ordered In0.5Al0.5P [P-4m2, no. 115], Gd substitutional on In, Δμi = 0 for all elements, relative to the elemental phases by rev-vdW-DF2 with HSE06 band edges (remark: the guest's 4f shell is frozen; not checked against measurements) -> formation energy with Fermi level in mid gap -0.85 eV, most stable charge with Fermi level in mid gap 0.00 e
ordered Hf0.5Zr0.5O2 [P-1, no. 2], Cd substitutional on Zr, ordered alloy, chemical potentials referenced to the elemental phases by HSE06 hybrid DFT (remark: a hybrid suits this metal reservoir poorly; not checked against measurements) -> formation energy with Fermi level in mid gap 8.37 eV, most stable charge with Fermi level in mid gap -2 e, formation energy with Fermi level at valence band top (charge +1) 10.21 eV, formation energy with Fermi level at valence band top (charge 0) 11.30 eV, formation energy with Fermi level at valence band top (charge -2) 13.82 eV
ordered Mg0.5Zn0.5Se [P-4m2, no. 115], I substitutional on Se, ordered alloy, chemical potentials referenced to the elemental phases by rev-vdW-DF2 with HSE06 band edges (remark: not converged with the cell's size; not checked against measurements) -> formation energy with Fermi level in mid gap 0.70 eV, most stable charge with Fermi level in mid gap 1 e
rhombohedral bismuth triselenide [R-3m, no. 166], Sb substitutional on Se, Wyckoff position 6c, 3-fold coordinated by Bi, mean distance 2.85 Å, elemental reservoirs by rev-vdW-DF2 with HSE06 band edges (remark: not checked against measurements) -> formation energy with Fermi level in mid gap 1.23 eV, most stable charge with Fermi level in mid gap -1 e
luzonite Ga0.75Al0.25As [P-43m, no. 215], Nb substitutional on Al, ordered alloy, chemical potentials referenced to the elemental phases by r2SCAN with HSE06 band edges (remark: not checked against measurements) -> formation energy with Fermi level in mid gap 2.02 eV, most stable charge with Fermi level in mid gap 0.00 e
cubic La2O3 [Ia-3], interstitial Cl, with the pure elements as reservoirs by r2SCAN with HSE06 band edges (remark: a lower state may be missing; the guest may have taken a host atom's site; not checked against measurements) -> formation energy with Fermi level in mid gap -0.02 eV, most stable charge with Fermi level in mid gap -1 e
ordered Sc0.125Al0.875N [Cm, no. 8], Pd substitutional on Al, atomically ordered alloy, substitution at the 2a Wyckoff site, 4 neighbouring N atoms, average site–N distance 1.91 Å, atoms exchanged with the pure elements by HSE06 hybrid DFT (remark: a hybrid suits this metal reservoir poorly; not checked against measurements) -> formation energy with Fermi level in mid gap 6.48 eV, most stable charge with Fermi level in mid gap -1 e, formation energy with Fermi level at valence band top (charge +2) 5.14 eV, formation energy with Fermi level at valence band top (charge +1) 5.65 eV, formation energy with Fermi level at valence band top (charge 0) 7.00 eV, formation energy with Fermi level at valence band top (charge -1) 9.15 eV
stibnite antimony(III) sulfide [Pnma, no. 62], Er substitutional on Sb, Wyckoff position 4c, 5-fold coordinated by S, mean distance 2.70 Å, elemental reservoirs by rev-vdW-DF2 with HSE06 band edges (remark: a lower state may be missing; the guest's 4f shell is frozen; not checked against measurements) -> formation energy with Fermi level in mid gap -4.24 eV, most stable charge with Fermi level in mid gap 0.00 e
rock salt lead(II) selenide, S substitutional on Se, Δμi = 0 for all elements, relative to the elemental phases by HSE06 hybrid DFT (remark: not checked against measurements) -> formation energy with Fermi level in mid gap 0.05 eV, most stable charge with Fermi level in mid gap 0.00 e, formation energy with Fermi level at valence band top (charge 0) 0.05 eV
B-niobia, Er substitutional on Nb, Δμi = 0 for all elements, relative to the elemental phases by r2SCAN with HSE06 band edges (remark: the guest's 4f shell is frozen; not checked against measurements) -> formation energy with Fermi level in mid gap 1.09 eV, most stable charge with Fermi level in mid gap -2 e
rutile magnesium difluoride, Ru at an interstitial site, Δμi = 0 for all elements, relative to the elemental phases by HSE06 hybrid DFT (remark: a lower state may be missing; a hybrid suits this metal reservoir poorly; not checked against measurements) -> formation energy with Fermi level in mid gap 5.83 eV, most stable charge with Fermi level in mid gap 2 e, formation energy with Fermi level at valence band top (charge +4) -7.38 eV, formation energy with Fermi level at valence band top (charge +3) -6.61 eV, formation energy with Fermi level at valence band top (charge +2) -3.64 eV, formation energy with Fermi level at valence band top (charge +1) 1.48 eV
α-arsenic(III) selenide, I substitutional on Se, 2-fold As-coordinated 4e site, d_avg = 2.43 Å, each μ fixed at its elemental-phase value by rev-vdW-DF2 with HSE06 band edges (remark: not checked against measurements) -> formation energy with Fermi level in mid gap 0.63 eV, most stable charge with Fermi level in mid gap 1 e
cristobalite-like germanium(IV) selenide [I-42d, no. 122], Pb substitutional on Ge, Δμi = 0 for all elements, relative to the elemental phases by r2SCAN+rVV10 with HSE06 band edges (remark: not checked against measurements) -> formation energy with Fermi level in mid gap 0.72 eV, most stable charge with Fermi level in mid gap 0.00 e
ordered Ga0.75Al0.25P [P-43m, no. 215], Ta substitutional on Al, ordered alloy, chemical potentials referenced to the elemental phases by r2SCAN with HSE06 band edges (remark: not checked against measurements) -> formation energy with Fermi level in mid gap 2.46 eV, most stable charge with Fermi level in mid gap 0.00 e
aluminium antimonide (AlSb) [F-43m, no. 216], Cu substitutional on Al, Δμi = 0 for all elements, relative to the elemental phases by r2SCAN+rVV10 with HSE06 band edges (remark: not checked against measurements) -> formation energy with Fermi level in mid gap 1.55 eV, most stable charge with Fermi level in mid gap -2 e
galena (lead sulphide), Gd substitutional on Pb, Δμi = 0 for all elements, relative to the elemental phases by rev-vdW-DF2 with HSE06 band edges (remark: the guest's 4f shell is frozen; not checked against measurements) -> formation energy with Fermi level in mid gap -3.79 eV, most stable charge with Fermi level in mid gap 1 e
ordered Mg0.75Cd0.25Te [P-43m, no. 215], H at an interstitial site, ordered alloy, chemical potentials referenced to the elemental phases by HSE06 hybrid DFT (remark: a lower state may be missing; not checked against measurements) -> formation energy with Fermi level in mid gap 1.32 eV, most stable charge with Fermi level in mid gap 1 e, formation energy with Fermi level at valence band top (charge +1) -0.06 eV, formation energy with Fermi level at valence band top (charge -1) 2.83 eV
ordered Mg0.125Zn0.875Se [F-43m, no. 216], Sc substitutional on Mg, ordered alloy, chemical potentials referenced to the elemental phases by r2SCAN with HSE06 band edges (remark: not checked against measurements) -> formation energy with Fermi level in mid gap -0.68 eV, most stable charge with Fermi level in mid gap 1 e
2H-molybdenum(IV) selenide [P63/mmc, no. 194], Pb substitutional on Mo, Δμi = 0 for all elements, relative to the elemental phases by r2SCAN+rVV10 with HSE06 band edges (remark: not checked against measurements) -> formation energy with Fermi level in mid gap 5.17 eV, most stable charge with Fermi level in mid gap -1 e
orthorhombic antimony(III) selenide, Ba substitutional on Sb, Wyckoff position 4c, 6-fold coordinated by Se, mean distance 2.95 Å, elemental reservoirs by r2SCAN+rVV10 with HSE06 band edges (remark: not checked against measurements) -> formation energy with Fermi level in mid gap -3.91 eV, most stable charge with Fermi level in mid gap -1 e
tetragonal hafnium dioxide, Rh substitutional on Hf, Δμi = 0 for all elements, relative to the elemental phases by rev-vdW-DF2 with HSE06 band edges (remark: not checked against measurements) -> formation energy with Fermi level in mid gap 9.74 eV, most stable charge with Fermi level in mid gap -1 e
ordered GeSe0.75S0.25 [P-1, no. 2], Sr substitutional on Ge, ordered alloy, Wyckoff site 2i with 1 S and 2 Se neighbors at an average distance of 2.53 Å, chemical potentials of the pure elements by HSE06 hybrid DFT (remark: not checked against measurements) -> formation energy with Fermi level in mid gap -3.62 eV, most stable charge with Fermi level in mid gap 0.00 e, formation energy with Fermi level at valence band top (charge 0) -3.62 eV
ordered AlSb0.125As0.875 [F-43m, no. 216], O at an interstitial site, ordered alloy, chemical potentials referenced to the elemental phases by r2SCAN with HSE06 band edges (remark: a lower state may be missing; not checked against measurements) -> formation energy with Fermi level in mid gap -2.34 eV, most stable charge with Fermi level in mid gap -2 e
ordered AlSb0.5As0.5 [P-4m2, no. 115], P at an interstitial site, ordered alloy, chemical potentials referenced to the elemental phases by HSE06 hybrid DFT (remark: a lower state may be missing; not checked against measurements) -> formation energy with Fermi level in mid gap 2.27 eV, most stable charge with Fermi level in mid gap 0.00 e, formation energy with Fermi level at valence band top (charge +1) 1.82 eV, formation energy with Fermi level at valence band top (charge 0) 2.27 eV, formation energy with Fermi level at valence band top (charge -1) 3.00 eV